{"compound": "monoclinic AlNbO4", "space_group": "C2/m", "method": "DFT (r2SCAN)", "shortest distance from Al to another atom [Å]": 1.838}